Computed values

We ran DFT (r2SCAN) on Al on GaP(110) and found that its energy per unit interface area is 0.48 J/m^2. In experiments on Ti on SiC (4H), the Schottky barrier for electrons is 1.14 eV ((0001) face, laterally homogeneous, image-force corrected, I/V) and the Schottky barrier for holes is 2.07 eV (1.2e+16 carriers per cm³, 300 K, p-type, C-V). We ran r2SCAN with HSE06 band edges on 4H-SiC(0001) contacted by Ti (remark: this method failed its lab check) and found that its electron Schottky barrier is 1.20 eV and its hole Schottky barrier is 1.94 eV.